Computed values

## CoPtNiSi3 in R3m
PET-OMat-S (machine-learned potential) results
elastic constant C44: 46.97 GPa
νH: 0.444
vL (polycrystal): 4.652 km/s
transverse wave speed cT in a polycrystalline solid: 1.475 km/s
ΘD (elastic): 208.1 K

## MgPb2SSe2 in Cmc21, on the lattice of MgHg2SSe2
PET-MAD-S 1.6 (machine-learned potential) results
lowest zone-center optical phonon frequency (negative if imaginary): 28.75 cm^-1

## Br4 Cd1 Nb1 in C2/m
LAK results
D(E) averaged from about 0.2 eV below to about 0.2 eV above EF: 0.616 states/eV per atom

## CsScCdI6 in P312
PET-MAD-S 1.6 (machine-learned potential) results
volume per atom: 48.1 Å³ per atom

## Pb6 S1 Te5 in C2/m
optB88-vdW results
calculated E_gap: 0.80 eV

## ruthenium monoboride in Immm
PET-OMAD-S (machine-learned potential) results
volume per atom: 10.1 Å³ per atom

## HfCo3Zn2 in P4/mmm
PBEsol results
elastic constant C33: 289.6 GPa
elastic constant C44: 89.45 GPa
highest spin moment of any atom: 0.119 μB
νH: 0.309
vL (polycrystal): 5.159 km/s
transverse wave speed cT in a polycrystalline solid: 2.713 km/s

## Si2 Ta1 Zn1 in P4/mmm
WC results
D(E) averaged from about 0.2 eV below to about 0.2 eV above EF: 0.646 states/eV per atom